HSE06 gives a defect pair of Al on the Zr site and Ta on the Zr site in monoclinic ZrO₂ (charge +1, spin 1/2, about C1 symmetry, nucleus: O with 1 Al at 1.85 Å and 2 Zr at 2.05 to 2.17 Å, 2.67 Å from the atom with the most spin) (remark: a lower, rearranged state exists) a p contribution to the site's PAW-sphere spin magnetisation of 0.031 electrons. HSE06 gives a defect pair of Y on the Al site and an interstitial H atom in alpha-Al₂O₃ (charge 0, spin 1/2, about C1 symmetry, nucleus: O with 4 Al at 1.85 to 1.98 Å and 1 H at 2.06 Å, 2.06 Å from the atom with the most spin) (remark: this charge is never the stable one) a p contribution to the site's PAW-sphere spin magnetisation of 0.040 electrons. HSE06 predicts that a defect pair of F on the O site and Mg on the Hf site in ferroelectric orthorhombic HfO₂ (charge 0, spin 1/2, on the O site with 3 Hf at a mean 2.10 Å, about C1 symmetry, nucleus: O with 3 Hf at 2.05 to 2.14 Å, 2.76 Å from the atom with the most spin) (remark: this charge is never the stable one; the electron may be partly the host's own) has a p contribution to the site's PAW-sphere spin magnetisation of 0.021 electrons. HSE06 predicts that Br on the O site in β-Ga₂O₃ (charge +2, spin 1/2, on the O site with 3 Ga at a mean 1.91 Å, about C1 symmetry, nucleus: O with 3 Ga at 1.85 to 1.92 Å, 2.82 Å from the atom with the most spin) (remark: this charge is never the stable one) has a p contribution to the site's PAW-sphere spin magnetisation of 0.024 electrons. HSE06 gives a defect pair of B on the Al site and Sc on the Al site in AlN (charge +1, spin 1/2, about Cs symmetry, nucleus: N with 4 Al at 1.87 to 1.90 Å, 2.91 Å from the atom with the most spin, mean of 2 alike) a p contribution to the site's PAW-sphere spin magnetisation of 0.031 electrons. HSE06 predicts that a defect pair of N on the O site and N on the O site in sinoite (Si₂N₂O) (charge -1, spin 1/2, about Cs symmetry, nucleus: N with 3 Si at 1.72 to 1.73 Å, 2.76 Å from the atom with the most spin, mean of 2 alike) (remark: this charge is never the stable one) has a p contribution to the site's PAW-sphere spin magnetisation of 0.020 electrons. HSE06 gives C on O's site next to Si on Hf's site in HfZrO4 in Pc (polar orthorhombic phase, Hf and Zr in alternate (001) planes, charge +1, spin 1/2, on the O site with 2 Hf and 1 Zr at a mean 2.11 Å, about C1 symmetry, nucleus: O with 1 C at 1.44 Å, 1 Hf at 2.13 Å and 2 Zr at 2.26 to 2.87 Å, 1.44 Å from the atom with the most spin) a p contribution to the site's PAW-sphere spin magnetisation of 0.049 electrons. HSE06 predicts that Li on Ga's site next to Mn on Ga's site in wurtzite GaN in P63mc (charge -2, spin 2, about Cs symmetry, nucleus: N with 1 Mn at 1.85 Å, 2 Ga at 1.89 Å and 1 Li at 2.16 Å, 1.85 Å from the atom with the most spin) has a p contribution to the site's PAW-sphere spin magnetisation of -0.114 electrons.